Computed values

Rb6H4Se (Cmcm) / r2SCAN+rVV10 / distance to the next valence band 0.00 eV
Ni-Ir compound NiIr (#166) / DFT (r2SCAN) / magnetisation 0.59 T / spin polarisation at Fermi level -18 %
Ti-Cu-Sn compound Ti12CuSn3 (#47) / DFT (r2SCAN) / largest spin moment within a sphere 0.79 μB
Li2USn3Se6 (lithium uranium tin selenide) (#12) / hybrid DFT (HSE06) / computed band gap 1.29 eV